Formula & Space group & System & Method & Remark & Substitutional energy [eV] \\
\hline
TiTa2V3C3 & P3m1 & vanadium-site W (W_{V}) (site 1 of 3), 1 in 12 & optB86b-vdW & doubtful: it includes the strain energy of another functional's geometry & 0.31 \\
Mo3B2 & P4/mbm & Mo-site Sc (Sc_{Mo}) (6-fold site), 1 in 18 & PBEsol & - & -0.62 \\
Ti2GaC MAX phase & - & Ti-site Sc (Sc_{Ti}), 1 in 16 & SevenNet-0 (machine-learned potential) & - & 0.58 \\
Ti5Sn3 & P6_3/mcm & Sn-site Lu (Lu_{Sn}), 1 in 12 & PBEsol & - & 2.63 \\
Ga4AlAs2Sb3 & Cm & Sb-site Sn (Sn_{Sb}) (site 3 of 3), 1 in 9 & SevenNet-0 (machine-learned potential) & - & 0.50 \\
Zr3S3Se2Te & P3m1 & Zr-site Sb (Sb_{Zr}) (next to 6 S), 1 in 12 & PET-MAD-S 1.6 (machine-learned potential) & doubtful: it includes the strain energy of another functional's geometry & 4.88 \\
NbTi2Si2C5 & P3m1 & Si-site Ga (Ga_{Si}) (site 1 of 2), 1 in 8 & PBEsol & - & 0.99 \\
LaRu4B4 & P42/n & Ca substituting for La, 1 in 4 & r2SCAN+SOC & doubtful: it includes the strain energy of another functional's geometry & 1.10 \\
TaW2SnS8 & - & Se substituting for S (next to 3 W) in a sheet, 1 in 32 & SevenNet-0 (machine-learned potential) & - & 0.29 \\
YB2C & Pbam & B-site N (N_{B}) (next to 1 B and 2 C), 1 in 16 & r2SCAN & - & 1.75 \\
wurtzite-stannite Cu2CdSiS4 & - & S-site Se (Se_{S}) (site 1 of 3), 1 in 16 & r2SCAN & - & 0.42 \\
GaAl6P3As4 & C2/m & Zn substituting for Al (next to 5 As and 1 P), 1 in 18 & HSE06 & doubtful: it includes the strain energy of another functional's geometry & 0.77 \\